DFT results

r²SCAN on HSE06 geometries run on gallium(III) nitride (GaN), arsenic–zinc defect pair (AsN–ZnGa), charge 0, spin 1/2, about Cs symmetry, nucleus: Ga with 4 N at 1.93 to 1.97 Å, 3.24 Å from the atom with the most spin finished: CQ(⁶⁹Ga) = -8.04 MHz, atomic spin population (Voronoi partitioning) = -0.001 electrons